First-principles data

Zr₂WCo₃AlGe₂ (Pm) / GGA-PBEsol / density of states within about 0.2 eV of the Fermi level: 0.657 states/eV per atom / spin polarisation near the Fermi level: 0.63 % / largest spin moment on one atom: 0.129 μB
V₂WC₂ (Cmc2₁) / MS-B86bl / density of states within about 0.2 eV of the Fermi level: 0.530 states/eV per atom
TiVN2 (R-3m) / r2SCAN+rVV10 / density of states within about 0.2 eV of the Fermi level: 0.533 states/eV per atom / mean Fermi velocity: 4.690 10⁵ m/s
CoPt₃Ni₂Si₃ (Imm2), ε_[001] = +0.5%, uniaxial / GGA-PBEsol / density of states within about 0.2 eV of the Fermi level: 0.699 states/eV per atom / energy relative to the unstrained cell: 0.240 meV/atom / uniaxial stress, positive in tension: 0.961 GPa
TaNb₃Mo₃Al (R3) / GGA-PBEsol / density of states within about 0.2 eV of the Fermi level: 0.600 states/eV per atom
GdSc2ZnN (P4/mmm), at 5 GPa / PBEsol+SOC / density of states within about 0.2 eV of the Fermi level: 0.763 states/eV per atom / largest spin moment on one atom: 6.821 μB / largest orbital moment on one atom, in size: 0.015 μB
W2SeTe3 (Pm), +2.25% biaxial strain in the (001) plane, other dimensions held / rev-vdW-DF2 / density of states within about 0.2 eV of the Fermi level: 0.238 states/eV per atom / energy relative to the unstrained cell: 13.56 meV/atom / mean in-plane stress, positive in tension: 3.861 GPa
CoIn₄Cu₅ (P3m1), cell parameters taken from CoAg₄Cu₅ / SOGGA / density of states within about 0.2 eV of the Fermi level: 0.513 states/eV per atom / largest spin moment on one atom: 1.156 μB